First-principles data

| Crystal | System | Method | Remark | Nuclear quadrupole coupling constant C_Q of ⁷¹Ga [MHz] |
|---|---|---|---|---|
| amorphous InGaZnO4 | Ga atom (bonded to 5 O; 3.01 Å from the defect) at an O vacancy holding one H (charge -1; as H on metal; the missing O was bonded to 1 In and 2 Ga; nearest metals Ga at 1.5 Å, Zn at 1.6 Å, Zn at 2.3 Å, Ga at 2.5 Å and Ga at 3.0 Å) | LAK on r2SCAN geometries | such values missed their lab check; a learned potential made the glass; metals trap two of the electrons, and in HSE06 such forms are almost never as stable as charge +1 | 14.0 |